First-principles data

When trigonal Al1 Ga2 P3 in P3m1 (+2% uniaxial deformation along [0001], cell otherwise fixed) is calculated with LDA, the strain-induced change in total energy is 4.242 meV per atom and the uniaxial stress (tension positive) is 3.444 GPa. We ran r²SCAN on Ga4P2AsSb in Amm2 (+3% uniaxial strain along [100]) and found that its strain-induced change in total energy is 7.345 meV per atom and its uniaxial stress (tension positive) is 3.373 GPa. We ran PBEsol on trigonal As2 Ga1 In2 P1 in P3m1 (+3% uniaxial deformation along [0001], cell otherwise fixed) and found that its strain-induced change in total energy is 8.285 meV per atom and its uniaxial stress (tension positive) is 3.474 GPa. When zinc-blende InP in F-43m (-1% uniaxial strain along [110]) is calculated with Vashishta (force field), the strain-induced change in total energy is 0.666 meV per atom and the uniaxial stress (tension positive) is -0.845 GPa. We ran PET-OMat-S (machine-learned potential) on monoclinic C3 Ge1 Si6 in Cm (ε_biax = +2% in the (001) plane, all other strains zero) and found that its strain-induced change in total energy is 10.02 meV per atom and its ⟨σ∥⟩ (tension positive) is 5.344 GPa. When orthorhombic Hf1 O3 Sr1 in Cmcm (ε_[100] = -0.5%, uniaxial) is calculated with MACE-MPA-0 (machine-learned potential), the strain-induced change in total energy is 0.280 meV per atom and the uniaxial stress (tension positive) is -1.296 GPa. When orthorhombic K1 La1 O6 Ti2 in Pmm2 (sheared by +5.4% between the [001] and [010] axes) is calculated with PBEsol, the strain-induced change in total energy is 10.75 meV per atom and the shearing stress (τ) is 5.410 GPa. When wurtzite InAs in P63mc (-1.5% biaxial strain in the (0001) plane) is calculated with GFN1-xTB (tight binding), the strain-induced change in total energy is 3.397 meV per atom and the ⟨σ∥⟩ (tension positive) is -1.298 GPa.